Task: estimate the r²SCAN on HSE06 geometries result for As(Si)–Mg(Si) in 4H-SiC [#186] (4H polytype, charge +1, spin 1, on the hexagonal site of Si and the quasi-cubic site of Si, about Cs symmetry, nucleus: Si with 4 C at 1.85 to 1.88 Å, 1.85 Å from the atom with the most spin, mean of 2 alike) (remark: the isotropic part lacks core polarization).
Answer: isotropic HFCC of ²⁹Si 13.1 MHz and ²⁹Si dipolar hyperfine coupling T (A∥ = a_iso + 2T) -0.40 MHz

Task: estimate the r²SCAN on HSE06 geometries result for Sb on Si's site next to Te on Si's site in diamond cubic Si [Fd-3m] (charge 0, spin 1/2, about C3v symmetry, nucleus: Si with 3 Si at 2.33 to 2.34 Å and 1 Te at 2.57 Å, with the most spin, mean of 3 alike) (remark: the cell is far too small for this state; the isotropic part lacks core polarization).
Answer: isotropic HFCC of ²⁹Si -19.0 MHz and ²⁹Si dipolar hyperfine coupling T (A∥ = a_iso + 2T) -10.4 MHz